First-principles data

monoclinic Na3Tm2BiSe6 [C2/m, No. 12] / r²SCAN+rVV10 / electron effective mass: 0.74 m_e
monoclinic Y8IrAg2 [C2/m, No. 12] / r²SCAN (remark: metallic, and in good metals electrons carry most of the heat) / bulk over shear modulus: 2.41 / longitudinal sound speed: 3.80 km/s / transverse sound speed: 1.97 km/s / mean sound speed: 2.20 km/s / Debye temperature: 218 K / minimum lattice thermal conductivity: 0.48 W/(m K)
trigonal Zr3Br4Cl2 [P3m1, No. 156] / r²SCAN+rVV10 shifted to the HSE06 gap / calculated onset above band gap: 0.77 eV / onset of direct absorption at 10 per μm: 1.97 eV / efficiency of an ideal solar cell 0.5 μm thick by direct absorption: 12.8 %
cubic rubidium manganese trichloride [Pm-3m, No. 221] / r²SCAN+U / elastic constant (C11): 62.9 GPa / elastic constant (C12): 21.2 GPa / elastic constant (C44): 18.1 GPa
C6H3ClF5N [P-1] / r²SCAN+rVV10 / electron mass (at 21° from the normal to the bc plane): 0.63 m_e / electron mass (at 9° from [1−11]): 0.80 m_e / electron mass (at 21° from [1−1−1]): 0.88 m_e
monoclinic (NH3OH)2TiF6·2H2O [P21/c, No. 14] / r²SCAN+U+rVV10 / energy above hull: 126 meV/atom / density: 2.14 g/cm³
tetragonal Ir2AuGa2 [P4/mbm, No. 127] / r²SCAN / electrons per atom (filled shells, Ga 4p): 2.2 / band centre from the Fermi level (filled shells, Ga 4p): -4.32 eV
tetragonal LaRh2GaSb [P4/nmm, No. 129] / r²SCAN / mean Bader charge (La): 1.58 e / mean Bader charge (Rh): -0.87 e / mean Bader charge (Ga): 0.19 e / mean Bader charge (Sb): -0.03 e